The (010) surface of TaW in Cmmm (11.5 Å film) was studied in PET-OMAD-S (machine-learned potential), where its γ_surf equals 2.97 J m⁻².
The (100) surface of IrPtSi2 in Pmn21 (3.5 Å film) was studied in DFT-PBEsol, where its γ_surf equals 1.70 J m⁻².